{"formula": "WSeTe", "case": "2D sheet, uniaxially strained by +1% along a shortest lattice vector, transverse dimensions unchanged", "xc": "r²SCAN", "ionization energy [eV]": 5.01}
{"formula": "Ti5HfSi6", "sg": "Pmmm", "case": "at p = 20 GPa", "xc": "PBEsol", "computed band gap [eV]": 0.00}
{"formula": "GaN", "case": "at p = 3 GPa", "observed": "GaN (P63mc) at ambient pressure: band gap 3.39 eV (300 K)", "xc": "HSE06+SOC", "computed band gap [eV]": 3.06}
{"formula": "Fe4Cr2HoAs6", "sg": "Cmcm", "xc": "PBE", "volume [Å³/atom]": 14.8}
{"formula": "Al2InNP2", "sg": "I-4m2", "xc": "LDA", "remark": "doubtful: the gap is so narrow that the bands may be inverted", "hole mass (harmonic mean over directions) [m_e]": 0.178}
{"formula": "MgZn7O8", "sg": "C2/m", "case": "-0.5% biaxial strain in the (001) plane", "xc": "PBEsol", "computed band gap [eV]": 1.10}
{"formula": "SnPbSi2Ge4", "sg": "I-4", "case": "+1% biaxial strain in the (001) plane", "xc": "LDA", "energy relative to the unstrained cell [meV/atom]": 1.782, "mean in-plane stress, positive in tension [GPa]": 1.173}
{"formula": "Zr3W2Si3", "sg": "P63/mcm", "case": "+1.8% shear strain between [11-20] and [1-100]", "xc": "PBEsol", "density of states within about 0.4 eV of the Fermi level [states/eV per atom]": 0.538, "energy relative to the unstrained cell [meV/atom]": 1.237, "shear stress [GPa]": 1.405}
{"formula": "Li2I3", "sg": "R-3c", "xc": "LDA", "density of states within about 0.2 eV of the Fermi level [states/eV per atom]": 0.975}
{"formula": "W5Nb2", "sg": "C2/m", "case": "(010) biaxial strain, ε = -1%", "xc": "MACE-MPA-0 (machine-learned potential)", "energy relative to the unstrained cell [meV/atom]": 5.127, "mean in-plane stress, positive in tension [GPa]": -5.050}
{"formula": "Zn4ZrP2Bi2", "sg": "P4/mmm", "xc": "PBEsol", "density of states within about 0.2 eV of the Fermi level [states/eV per atom]": 0.278}
{"formula": "WMo2", "sg": "P-3m1", "case": "+1.2% biaxial strain in the (0001) plane", "xc": "PET-OMat-S (machine-learned potential)", "volume [Å³/atom]": 16.1}
{"formula": "WMo2TaAs6", "sg": "Cm", "case": "uniaxial strain ∥ [010]: +3%", "xc": "PBEsol", "lattice constant a [Å]": 13.12, "lattice constant b [Å]": 3.367, "lattice constant c [Å]": 9.497, "density [g/cm³]": 9.561, "mean distance to the nearest neighbour [Å]": 2.530, "shortest distance from W to its first shell of neighbours [Å]": 2.523}
{"formula": "SnGe7Si2", "sg": "R3m", "case": "(0001) biaxial strain, ε = +1%", "xc": "PET-MAD-S 1.6 (machine-learned potential)", "volume [Å³/atom]": 23.8}
{"formula": "Cu2Ca3O4Cl2", "sg": "I4/mmm", "case": "(001) biaxial strain, ε = +0.5%", "xc": "PBE", "volume [Å³/atom]": 15.0}
{"formula": "GaAlTe2", "case": "sheet", "xc": "r²SCAN", "remark": "doubtful", "ionization energy [eV]": 5.76}
{"formula": "TaC", "sg": "P-6m2", "case": "cell parameters taken from TaN", "observed": "unstrained TaC (Fm-3m): Poisson's ratio 0.24 (298 K); unstrained TaC (phase not stated): Debye temperature 489 K (powder, 7 to 273 K, bulk particles about 300 nm in size, X-ray diffraction)", "xc": "PET-OMat-S (machine-learned potential)", "elastic constant C44 [GPa]": 110.1, "Poisson's ratio (Hill average)": 0.317, "longitudinal speed of sound in a polycrystal [km/s]": 6.069, "transverse speed of sound in a polycrystal [km/s]": 3.140, "elastic Debye temperature [K]": 471.1}
{"formula": "SnZrS2Se2", "case": "2D sheet, uniaxial strain εxx = -1%, x ∥ shortest lattice vector", "xc": "HSE03", "remark": "doubtful: so small a gap may close between the k-points", "computed band gap [eV]": 0.07}
{"formula": "PdPtSi", "sg": "F-43m", "case": "uniaxial strain ∥ [001]: -3%", "xc": "r²SCAN", "density of states within about 0.2 eV of the Fermi level [states/eV per atom]": 0.378, "mean Fermi velocity [10⁵ m/s]": 7.828, "energy relative to the unstrained cell [meV/atom]": 2.479, "uniaxial stress, positive in tension [GPa]": -4.412}
{"formula": "Nb6CP5", "sg": "P2/m", "xc": "PBEsol", "mean distance from the P site to its 6 nearest neighbours [Å]": 2.539}
{"formula": "AlGa2In2N5", "sg": "R3m", "xc": "LDA", "remark": "doubtful", "hole mass (harmonic mean over directions) [m_e]": 0.648}
{"formula": "CdGeAs2", "sg": "Amm2", "observed": "CdGeAs2 (I-42d): formation enthalpy -64.8 kJ/mol", "xc": "SevenNet-l3i5 (machine-learned potential)", "energy of formation [eV/atom]": -0.03}
{"formula": "layered α-AlLiO2", "case": "uniaxial strain ∥ [0001]: -0.5%", "xc": "GW (G0W0 from PBE)", "computed band gap [eV]": 9.30}
{"formula": "Pb4MgSe3Te2", "sg": "R3m", "xc": "r²SCAN", "mean electron mass [m_e]": 0.23}